monolayer of NbOI2-type NbOFCl (Cl and F on alternate bridges, with the metals paired across Cl), homogeneous switching at fixed cell by PBEsol (remark: not checked against measurements) => switching barrier 9.94 meV per 8-atom cell